Calculated properties

Crystal; Symmetry; Case; Theory; Remark; Minimum resonant phonon-scattering frequency, sharp or broad, from the phase shifts δ(ω) [THz]
wurtzite aluminium nitride; P6_3mc; B-on-N substitution, charge +4, B relaxed off the site, like an interstitial beside a vacancy; HSE06 (partly with r²SCAN force constants) + T-matrix; "not checked against measurements; the defect's scattering is probably a little low; a charged defect's resonance can depend on the cell's size"; 4.6
magnesia; Fm-3m; Hf-on-Mg substitution, charge +2; r²SCAN + T-matrix; "not checked against measurements; the defect's scattering is probably a little low; a charged defect's resonance can depend on the cell's size"; 4.0